[DFT-HSE06] α-Al2O3 [R-3c], Mo on Al's site, net spin 0 μB at charge -3 and 1 μB at charge -4, in a metastable form at charge -3 (remark: a lower electronic state was found; an unsure charge correction): configuration coordinate displacement ΔQ for the -3/-4 transition = 1.15 amu^½ Å, peak atomic displacement for the -3/-4 charge-state pair = 0.09 Å
[HISS] m-hafnium(IV) oxide, tin-carbon pair (Sn_Hf–C_O), on the O site with 3 Hf neighbours at a mean 2.08 Å, net spin 0 μB at charge +2 and 1 μB at charge +1, in a metastable form at charge +1 (remark: it has rearranged away from the named sites; one charge is never the lowest (negative U)): configuration coordinate displacement ΔQ for the +2/+1 transition = 4.11 amu^½ Å, peak atomic displacement for the +2/+1 charge-state pair = 0.40 Å